DFT results

When C on O's site next to Nb on Hf's site in monoclinic HfO2 (P21/c) (charge -2, spin 1/2, on the O site with 4 Hf at a mean 2.20 Å, about C1 symmetry, nucleus: Hf with 6 O at 2.08 to 2.29 Å and 1 C at 2.17 Å, 3.88 Å from the atom with the most spin) is calculated with HSE06 (remark: hardly checked against measurements for such a metal; the isotropic part lacks core polarization), the principal component of A(¹⁷⁷Hf) with the smallest absolute value is 8.64 MHz, the hafnium-177 hyperfine interaction tensor eigenvalue with the middle absolute value is 9.07 MHz and the largest-magnitude principal value of the ¹⁷⁷Hf hyperfine tensor is 10.8 MHz.